DFT results

wurtzite GaN in P63mc, Re_Ga defect, charge +1, spin 1/2, about Cs symmetry, nucleus: Ga with 4 N at 1.94 to 1.98 Å, 3.28 Å from the atom with the most spin, mean of 2 alike
functional: r2SCAN on HSE06 geometries
remark: the isotropic part lacks core polarization; in a test radical the isotropic part was over 25% off the all-electron value
Fermi contact term for ⁶⁹Ga: 42.2 MHz
⁶⁹Ga anisotropic hyperfine parameter b (A∥ = a + 2b): 3.48 MHz

monoclinic Ga2O3, (Sn_Ga–Be_Ga) defect complex, charge +1, spin 1/2, on the Ga site with 4 O at a mean 1.84 Å and the Ga site with 6 O at a mean 2.00 Å, about Cs symmetry, nucleus: Ga with 4 O at 1.83 to 1.88 Å, 4.39 Å from the atom with the most spin
functional: PBEsol on HSE06 geometries
remark: the isotropic part lacks core polarization
Fermi contact term for ⁶⁹Ga: -3.71 MHz
⁶⁹Ga anisotropic hyperfine parameter b (A∥ = a + 2b): 0.18 MHz

zincblende AsGa in F-43m, Ti_i defect, charge +2, spin 1, about C3v symmetry, nucleus: Ga with 4 As at 2.44 to 2.49 Å, 4.7 Å from the atom with the most spin, mean of 6 alike
functional: DD-PBE0 on HSE06 geometries
remark: the isotropic part lacks core polarization
Fermi contact term for ⁶⁹Ga: 12.9 MHz
⁶⁹Ga anisotropic hyperfine parameter b (A∥ = a + 2b): 0.64 MHz